Computed values

A surface Ge atom (bonded to 4 Ge, and to Zr of the adsorbate; 1.7 Å below the adsorbate-free surface's top heavy atom) beside the adsorbed product of the step ZrCl4 → ZrCl3* + Cl* on adsorbate-free Ge(100) with buckled Ge-Ge dimers in a p(2×2) arrangement (coverage 0.78 per nm²) was studied in r²SCAN+rVV10 (remark: the product may have lower forms), where its shortest Ge–Ge bond equals 2.43 angstrom, its longest Ge–Ge bond length equals 2.54 angstrom and its length of the Ge-Zr bond to the adsorbed species equals 3.23 angstrom.